Computed values

Task: estimate the PET-OMat-S (machine-learned potential) result for CrRh2Pt3 (Cm).
Answer: volume 14.5 Å³ per atom

Task: estimate the r2SCAN result for a (010)-oriented surface of InGaSe3 (Cc) (11.9 Å thick).
Answer: surface energy 0.35 J/m²

Q: What does r2SCAN give for a neutral Sb antisite on the As site (SbAs) in Ga4P2AsSb (Pm) (pure-element reservoirs, 32-atom supercell)?
A: The defect formation energy is 0.69 eV.

Q: What does r2SCAN give for the (110) surface of Co5GeSi4 (P4/m) (9.1 Å film)?
A: The work function is 4.60 eV.

Task: estimate the OFR2 result for Pd substituting for Rh (next to 1 Co and 6 La) in La6Rh2CoPt (R3) (1 in 8) (remark: doubtful: it includes the strain energy of another functional's geometry).
Answer: substitution energy 0.13 eV

Task: estimate the HSE06 result for Mn substituting for Ta (site 1 of 4) in Ta8Nb2C5 (P-1) (1 in 16).
Answer: substitution energy 2.21 eV

Task: estimate the r2SCAN result for As substituting for Sn in Sc3RuCo2Sn3 (P-62m) (1 in 9).
Answer: density of states within about 0.4 eV of the Fermi level 0.568 states/eV per atom, spin polarisation near the Fermi level -25.91 %, net spin moment of the cell 3.1 μB and largest spin moment on one atom 1.358 μB

Task: estimate the r2SCAN+rVV10 result for Zr2V3IrGa2 (Imm2).
Answer: density of states within about 0.4 eV of the Fermi level 0.942 states/eV per atom, spin polarisation near the Fermi level 17.37 % and largest spin moment on one atom 2.157 μB

Q: What does DD-r2SCANH give for a neutral vacant N site (VN) (next to 3 Ge and 1 Si) in ZrGe4SiN8 (R3m) (cell size N_atoms = 28) (remark: doubtful)?
A: The calculated widest gap near the Fermi level is 0.577 eV and the net spin moment of the cell is 1 μB.

Task: estimate the r2SCAN result for a (001)-oriented surface of NbMn4P2 (P4_2/mnm) (5.4 Å thick).
Answer: surface energy 2.90 J/m²

Task: estimate the r2SCAN result for La2Ag2Al3 (C2/m).
Answer: density of states within about 0.4 eV of the Fermi level 0.591 states/eV per atom

Task: estimate the TPSS result for a neutral vacant Nb site (VNb) in NbFe2 (Fd-3m) (cell size N_atoms = 24).
Answer: density of states within about 0.4 eV of the Fermi level 1.095 states/eV per atom, spin polarisation near the Fermi level 1.94 %, net spin moment of the cell 24.32 μB and largest spin moment on one atom 1.868 μB

Q: What does r2SCAN+rVV10 give for Ga at the Cu position (GaCu) in CuPbF6 (P-1) (1/4 substitution)?
A: The substitution energy is -3.89 eV.

Task: estimate the SCAN+rVV10 result for HfZr2TiMo2O12 (P1) (remark: doubtful: it includes the strain energy of another functional's geometry).
Answer: energy of formation -3.14 eV per atom

Q: What does TM give for Sc5CN4 (I4/m)?
A: The density of states within about 0.2 eV of the Fermi level is 0.303 states/eV per atom.

Q: What does HSE06 give for a (100)-oriented surface of YRhBi2 (P4/nmm) (4.5 Å thick) (remark: doubtful: it includes the strain energy of another functional's geometry)?
A: The surface energy is 0.54 J/m².